| Crystal | Method | Remark | Segregation energy, E_seg, with respect to the most stable bulk site in W (negative for attraction) [eV] |
|---|---|---|---|
| grain-boundary diffusion of B in the bcc W Σ13 (431)[1̄11] symmetric tilt boundary | DFT-PBEsol | the same calculation in r2SCAN missed its lab check | -3.23 |